First-principles data

monoclinic HfO2 (space group P21/c), In on Hf's site next to interstitial Li, charge +1, spin 1/2, about C1 symmetry, nucleus: O with 2 Hf at 2.07 to 2.11 Å, 1 In at 2.28 Å and 1 O at 2.33 Å, 2.33 Å from the atom with the most spin
functional: HSE
isotropic ¹⁷O hyperfine constant A_iso: -51.5 MHz
anisotropic part b of the ¹⁷O hyperfine interaction (A∥ = a_iso + 2b): -70.4 MHz
eQV_zz/h at the ¹⁷O nucleus: -8.53 MHz
ηQ: 0.37
atomic spin population (Voronoi partitioning): 0.436 electrons
Ns↑ − Ns↓ in the atom's PAW sphere: 0.009 electrons

α-alumina (space group R3̄c), Y atom occupying an Al lattice site adjacent to an Y atom occupying an Al lattice site (YAl–YAl), charge -1, spin 1/2, about C1 symmetry, nucleus: O with 3 Al at 1.81 to 2.04 Å and 1 Y at 2.26 Å, 3.09 Å from the atom with the most spin
functional: r2SCAN on HSE06 geometries
remark: in a test radical the isotropic part was over 25% off the all-electron value
isotropic ¹⁷O hyperfine constant A_iso: -54.1 MHz
anisotropic part b of the ¹⁷O hyperfine interaction (A∥ = a_iso + 2b): -3.53 MHz